Calculated properties

| Compound | Space group | Functional | Remark | K/G | Longitudinal elastic wave velocity (vl) [km/s] | Transverse speed of sound [km/s] | vm [km/s] | θD [K] | Minimum lattice contribution to the thermal conductivity [W m⁻¹ K⁻¹] |
|---|---|---|---|---|---|---|---|---|---|
| scandium tin carbide (Sc2SnC) | P6_3/mmc | DFT (r2SCAN) | metallic, and in good metals electrons carry most of the heat | 1.47 | 6.18 | 3.69 | 4.09 | 462 | 1.1 |